{"compound": "B2TaNbO8", "space_group": "I-4m2", "method": "LDA", "directional harmonic mean hole mass ⟨1/mh*⟩⁻¹ [m0]": 1.803, "Voigt–Reuss–Hill shear modulus [GPa]": 167.6, "Young's modulus E in the Hill approximation [GPa]": 424.3, "second-order elastic constant C11 [GPa]": 607.3, "second-order elastic constant C12 [GPa]": 47.13}
{"compound": "1:2 ordered perovskite Ba₃MgNb₂O₉", "system": "at a pressure of 7.5 GPa", "method": "GGA-PBEsol", "remark": "doubtful", "directional harmonic mean hole mass ⟨1/mh*⟩⁻¹ [m0]": 1.188}
{"compound": "monoclinic In₂Al₃As₅", "space_group": "C2", "system": "-1.5% biaxial (001) strain at constant perpendicular cell length", "method": "GGA-PBEsol", "directional harmonic mean hole mass ⟨1/mh*⟩⁻¹ [m0]": 0.172, "strain energy per atom [meV atom⁻¹]": 5.579, "half-trace of the in-plane stress tensor (compression negative) [GPa]": -2.450}
{"compound": "tetragonal ScGaAl₂N₄", "space_group": "P4̄2m", "system": "+2.25% [001]/[100] shear strain", "method": "GGA-PBE", "remark": "doubtful", "directional harmonic mean hole mass ⟨1/mh*⟩⁻¹ [m0]": 2.178}
{"compound": "monoclinic Ge₂Sc₂SeTe₄", "space_group": "Cm", "method": "GGA-PBEsol", "directional harmonic mean hole mass ⟨1/mh*⟩⁻¹ [m0]": 0.147, "Voigt–Reuss–Hill shear modulus [GPa]": 28.97, "Young's modulus E in the Hill approximation [GPa]": 71.28, "Poisson's ratio from the Hill-averaged bulk and shear moduli": 0.230, "longitudinal wave speed cL in a polycrystal [km s⁻¹]": 3.825}
{"compound": "CsRbBr2", "space_group": "P4/mmm", "method": "GGA-PBEsol", "remark": "doubtful", "directional harmonic mean hole mass ⟨1/mh*⟩⁻¹ [m0]": 1.357}
{"compound": "wurtzite SnC", "method": "GLLB-SC", "directional harmonic mean hole mass ⟨1/mh*⟩⁻¹ [m0]": 0.221}
{"compound": "monoclinic LiAuI₄", "space_group": "P2₁/c", "system": "(001)-plane biaxial strain: +1%", "method": "PBE+D3(BJ)", "remark": "doubtful", "directional harmonic mean hole mass ⟨1/mh*⟩⁻¹ [m0]": 0.904}